Task: estimate the transition-state theory on ωB97M(2)//PBE0-D3(BJ) result for the gas-phase reaction Ga(NEtMe)3 → GaH(NEtMe)2 + MeN=CHMe (remark: not checked against measurements).
Answer: log10 of the high-pressure rate constant in s⁻¹ (200 °C) -5.7, log10 of the high-pressure rate constant in s⁻¹ (300 °C) -2.5 and log10 of the high-pressure rate constant in s⁻¹ (400 °C) -0.2

Task: estimate the transition-state theory on CCSD(T)//PBE0-D3(BJ) result for the gas-phase reaction ZnH(hmds) → Zn + SiMe3(NHSiMe3) (hmds: bis(trimethylsilyl)amido) (remark: not checked against measurements).
Answer: log10 of the high-pressure rate constant in s⁻¹ (200 °C) -17.3, log10 of the high-pressure rate constant in s⁻¹ (300 °C) -11.9 and log10 of the high-pressure rate constant in s⁻¹ (400 °C) -8.1

Q: What does transition-state theory on CCSD(T)//PBE0-D3(BJ) give for the gas-phase reaction SiHMe3 → SiMe2 + CH4 (remark: not checked against measurements)?
A: The log10 of the high-pressure rate constant in s⁻¹ (200 °C) is -21.2, the log10 of the high-pressure rate constant in s⁻¹ (300 °C) is -15.1 and the log10 of the high-pressure rate constant in s⁻¹ (400 °C) is -10.8.

Task: estimate the transition-state theory on PBE0-D3(BJ) result for the gas-phase reaction Lu(NEt2)3 → LuH(NEt2)2 + EtN=CHMe (remark: not checked against measurements; the saddle lies below the separated products).
Answer: log10 of the high-pressure rate constant in s⁻¹ (200 °C) 0.1, log10 of the high-pressure rate constant in s⁻¹ (300 °C) 3.7 and log10 of the high-pressure rate constant in s⁻¹ (400 °C) 6.1

Task: estimate the transition-state theory on r²SCAN-D4//PBE0-D3(BJ) result for the gas-phase reaction GeH3(vinyl) → GeH4 + C2H2 (remark: not checked against measurements).
Answer: log10 of the high-pressure rate constant in s⁻¹ (200 °C) -26.4, log10 of the high-pressure rate constant in s⁻¹ (300 °C) -19.3 and log10 of the high-pressure rate constant in s⁻¹ (400 °C) -14.4

Task: estimate the transition-state theory on CCSD(T)//PBE0-D3(BJ) result for the gas-phase reaction Si(NMe2)3(NiPr2) → SiH(NMe2)3 + iPrN=CMe2 (remark: not checked against measurements).
Answer: log10 of the high-pressure rate constant in s⁻¹ (200 °C) -22.0, log10 of the high-pressure rate constant in s⁻¹ (300 °C) -15.9 and log10 of the high-pressure rate constant in s⁻¹ (400 °C) -11.6

Q: What does transition-state theory on PBE0-D3(BJ) give for the gas-phase reaction Zn(NHMe)2 → ZnH(NHMe) + HN=CH2 (remark: not checked against measurements)?
A: The log10 of the high-pressure rate constant in s⁻¹ (200 °C) is -7.0, the log10 of the high-pressure rate constant in s⁻¹ (300 °C) is -3.4 and the log10 of the high-pressure rate constant in s⁻¹ (400 °C) is -1.0.

Q: What does transition-state theory on PBE0-D3(BJ) give for the gas-phase reaction V(NMe2)4 → VH(NMe2)3 + MeN=CH2 (remark: not checked against measurements)?
A: The log10 of the high-pressure rate constant in s⁻¹ (200 °C) is -10.3, the log10 of the high-pressure rate constant in s⁻¹ (300 °C) is -6.1 and the log10 of the high-pressure rate constant in s⁻¹ (400 °C) is -3.1.

Q: What does transition-state theory on PBE0-D3(BJ) give for the gas-phase reaction ZnMe(NEt2) → ZnMe(NHEt) + C2H4 (remark: not checked against measurements)?
A: The log10 of the high-pressure rate constant in s⁻¹ (200 °C) is -15.1, the log10 of the high-pressure rate constant in s⁻¹ (300 °C) is -10.0 and the log10 of the high-pressure rate constant in s⁻¹ (400 °C) is -6.5.

Task: estimate the transition-state theory on CCSD(T)//PBE0-D3(BJ) result for the gas-phase reaction BH2(NEtMe) → BH + HNEtMe (remark: not checked against measurements; the saddle lies below the separated products).
Answer: log10 of the high-pressure rate constant in s⁻¹ (200 °C) -36.2, log10 of the high-pressure rate constant in s⁻¹ (300 °C) -26.8 and log10 of the high-pressure rate constant in s⁻¹ (400 °C) -20.6

Q: What does transition-state theory on r²SCAN-D4//PBE0-D3(BJ) give for the gas-phase reaction TeH(tBu) → TeH2 + Me2C=CH2 (remark: not checked against measurements)?
A: The log10 of the high-pressure rate constant in s⁻¹ (200 °C) is -2.7, the log10 of the high-pressure rate constant in s⁻¹ (300 °C) is 0.3 and the log10 of the high-pressure rate constant in s⁻¹ (400 °C) is 2.4.

Q: What does transition-state theory on PBE0-D3(BJ) give for the gas-phase reaction InH2(NMe2) → InH + HNMe2 (remark: not checked against measurements)?
A: The log10 of the high-pressure rate constant in s⁻¹ (200 °C) is -7.1, the log10 of the high-pressure rate constant in s⁻¹ (300 °C) is -3.4 and the log10 of the high-pressure rate constant in s⁻¹ (400 °C) is -0.9.

Task: estimate the transition-state theory on PBE0-D3(BJ) result for the gas-phase reaction Ca(OEt)2 → Ca(OH)(OEt) + C2H4 (remark: not checked against measurements).
Answer: log10 of the high-pressure rate constant in s⁻¹ (200 °C) -15.3, log10 of the high-pressure rate constant in s⁻¹ (300 °C) -10.3 and log10 of the high-pressure rate constant in s⁻¹ (400 °C) -6.8

Task: estimate the transition-state theory on ωB97M-V result for the gas-phase reaction InH2(iPr) → InH + C3H8 (remark: not checked against measurements; a structure keeps a stray imaginary mode; a lower saddle may have been missed).
Answer: log10 of the high-pressure rate constant in s⁻¹ (200 °C) -13.0, log10 of the high-pressure rate constant in s⁻¹ (300 °C) -8.4 and log10 of the high-pressure rate constant in s⁻¹ (400 °C) -5.2

Task: estimate the transition-state theory on r²SCAN-D4//PBE0-D3(BJ) result for the gas-phase reaction Ag(OEt) → AgH + MeCHO (remark: not checked against measurements).
Answer: log10 of the high-pressure rate constant in s⁻¹ (200 °C) 1.2, log10 of the high-pressure rate constant in s⁻¹ (300 °C) 3.4 and log10 of the high-pressure rate constant in s⁻¹ (400 °C) 4.9

Task: estimate the transition-state theory on PBE0-D3(BJ) result for the gas-phase reaction ZnH(NH2) → Zn + NH3 (remark: not checked against measurements).
Answer: log10 of the high-pressure rate constant in s⁻¹ (200 °C) -15.7, log10 of the high-pressure rate constant in s⁻¹ (300 °C) -10.6 and log10 of the high-pressure rate constant in s⁻¹ (400 °C) -7.0

Task: estimate the transition-state theory on ωB97M(2)//PBE0-D3(BJ) result for the gas-phase reaction InMe2Et → InHMe2 + C2H4 (remark: not checked against measurements).
Answer: log10 of the high-pressure rate constant in s⁻¹ (200 °C) -5.5, log10 of the high-pressure rate constant in s⁻¹ (300 °C) -2.4 and log10 of the high-pressure rate constant in s⁻¹ (400 °C) -0.2

Task: estimate the transition-state theory on r²SCAN-D4//PBE0-D3(BJ) result for the gas-phase reaction Ba(NEt2)2 → BaH(NEt2) + EtN=CHMe (remark: not checked against measurements; the saddle lies below the separated products).
Answer: log10 of the high-pressure rate constant in s⁻¹ (200 °C) 2.2, log10 of the high-pressure rate constant in s⁻¹ (300 °C) 4.7 and log10 of the high-pressure rate constant in s⁻¹ (400 °C) 6.0

Task: estimate the transition-state theory on PBE0-D3(BJ) result for the gas-phase reaction Ti(MeCp)(OiPr)3 → Ti(MeCp)H(OiPr)2 + Me2CO (remark: not checked against measurements).
Answer: log10 of the high-pressure rate constant in s⁻¹ (200 °C) -10.2, log10 of the high-pressure rate constant in s⁻¹ (300 °C) -6.1 and log10 of the high-pressure rate constant in s⁻¹ (400 °C) -3.2

Task: estimate the transition-state theory on PBE0-D3(BJ) result for the gas-phase reaction GaCl2(NHiPr) → GaHCl2 + HN=CMe2 (remark: not checked against measurements).
Answer: log10 of the high-pressure rate constant in s⁻¹ (200 °C) -3.0, log10 of the high-pressure rate constant in s⁻¹ (300 °C) -0.2 and log10 of the high-pressure rate constant in s⁻¹ (400 °C) 1.8

Task: estimate the transition-state theory on PBE0-D3(BJ) result for the gas-phase reaction SeH(NH2) → Se + NH3 (remark: not checked against measurements; the products need a change of spin).
Answer: log10 of the high-pressure rate constant in s⁻¹ (200 °C) -3.7, log10 of the high-pressure rate constant in s⁻¹ (300 °C) -0.8 and log10 of the high-pressure rate constant in s⁻¹ (400 °C) 1.3

Task: estimate the transition-state theory on ωB97M-V//PBE0-D3(BJ) result for the gas-phase reaction P(NiPr2)3 → P(NHiPr)(NiPr2)2 + propene (remark: not checked against measurements).
Answer: log10 of the high-pressure rate constant in s⁻¹ (200 °C) -16.7, log10 of the high-pressure rate constant in s⁻¹ (300 °C) -11.4 and log10 of the high-pressure rate constant in s⁻¹ (400 °C) -7.7

Q: What does transition-state theory on ωB97M(2)//PBE0-D3(BJ) give for the gas-phase reaction ZnHEt → ZnH2 + C2H4 (remark: not checked against measurements)?
A: The log10 of the high-pressure rate constant in s⁻¹ (200 °C) is -8.1, the log10 of the high-pressure rate constant in s⁻¹ (300 °C) is -4.4 and the log10 of the high-pressure rate constant in s⁻¹ (400 °C) is -1.8.

Q: What does transition-state theory on r²SCAN-D4//PBE0-D3(BJ) give for the gas-phase reaction Zr(NMe2)4 → ZrH(NMe2)3 + MeN=CH2 (remark: not checked against measurements; the saddle lies below the separated products)?
A: The log10 of the high-pressure rate constant in s⁻¹ (200 °C) is -6.0, the log10 of the high-pressure rate constant in s⁻¹ (300 °C) is -2.6 and the log10 of the high-pressure rate constant in s⁻¹ (400 °C) is -0.3.

Task: estimate the transition-state theory on PBE0-D3(BJ) result for the gas-phase reaction Ta(NtBu)(NEt2)3 → Ta(NtBu)(NHEt)(NEt2)2 + C2H4 (remark: not checked against measurements).
Answer: log10 of the high-pressure rate constant in s⁻¹ (200 °C) -17.0, log10 of the high-pressure rate constant in s⁻¹ (300 °C) -11.7 and log10 of the high-pressure rate constant in s⁻¹ (400 °C) -7.9

Q: What does transition-state theory on ωB97M-V//PBE0-D3(BJ) give for the gas-phase reaction ZnH(SMe) → Zn + MeSH (remark: not checked against measurements; spin-contaminated)?
A: The log10 of the high-pressure rate constant in s⁻¹ (200 °C) is -16.2, the log10 of the high-pressure rate constant in s⁻¹ (300 °C) is -11.0 and the log10 of the high-pressure rate constant in s⁻¹ (400 °C) is -7.3.

Task: estimate the transition-state theory on CCSD(T)//PBE0-D3(BJ) result for the gas-phase reaction GeCl3(NHiPr) → GeCl3(NH2) + propene (remark: not checked against measurements).
Answer: log10 of the high-pressure rate constant in s⁻¹ (200 °C) -18.6, log10 of the high-pressure rate constant in s⁻¹ (300 °C) -13.0 and log10 of the high-pressure rate constant in s⁻¹ (400 °C) -9.0

Q: What does transition-state theory on ωB97M(2)//PBE0-D3(BJ) give for the gas-phase reaction GeH3(OMe) → GeH4 + HCHO (remark: not checked against measurements; a structure keeps a stray imaginary mode)?
A: The log10 of the high-pressure rate constant in s⁻¹ (200 °C) is -18.9, the log10 of the high-pressure rate constant in s⁻¹ (300 °C) is -13.4 and the log10 of the high-pressure rate constant in s⁻¹ (400 °C) is -9.4.

Q: What does transition-state theory on CCSD(T)//PBE0-D3(BJ) give for the gas-phase reaction Ca(NEt2)2 → CaH(NEt2) + EtN=CHMe (remark: not checked against measurements; the saddle lies below the separated products)?
A: The log10 of the high-pressure rate constant in s⁻¹ (200 °C) is 2.3, the log10 of the high-pressure rate constant in s⁻¹ (300 °C) is 5.4 and the log10 of the high-pressure rate constant in s⁻¹ (400 °C) is 6.6.

Task: estimate the transition-state theory on r²SCAN-D4//PBE0-D3(BJ) result for the gas-phase reaction SnCl3(NiPr2) → SnCl3(NHiPr) + propene (remark: not checked against measurements).
Answer: log10 of the high-pressure rate constant in s⁻¹ (200 °C) -12.7, log10 of the high-pressure rate constant in s⁻¹ (300 °C) -8.2 and log10 of the high-pressure rate constant in s⁻¹ (400 °C) -5.0

Q: What does transition-state theory on PBE0-D3(BJ) give for the gas-phase reaction InH2(CF3) → InH + CHF3 (remark: not checked against measurements)?
A: The log10 of the high-pressure rate constant in s⁻¹ (200 °C) is -9.8, the log10 of the high-pressure rate constant in s⁻¹ (300 °C) is -5.8 and the log10 of the high-pressure rate constant in s⁻¹ (400 °C) is -2.9.

Q: What does transition-state theory on CCSD(T)//PBE0-D3(BJ) give for the gas-phase reaction ZnCl(OiPr) → ZnHCl + Me2CO (remark: not checked against measurements)?
A: The log10 of the high-pressure rate constant in s⁻¹ (200 °C) is -1.7, the log10 of the high-pressure rate constant in s⁻¹ (300 °C) is 1.0 and the log10 of the high-pressure rate constant in s⁻¹ (400 °C) is 2.8.